First-principles data

We ran rev-vdW-DF2 on CF3CO* dissociation to CCF3* + O* on O/Ir(111) with an initial coverage of 5.8 O atoms/nm² (supercell area of 1.03 nm²) (remark: the barrier may be too high, as the path starts above the reactants' lowest state) and found that its O-C distance in the transition state (breaking bond) is 1.86 Å, its magnitude of the transition state's imaginary frequency (rigid slab) is 485 cm-1, its net Bader charge on the adsorbate in the transition state is -0.87 e and its zero-point correction to the forward barrier is -0.07 eV.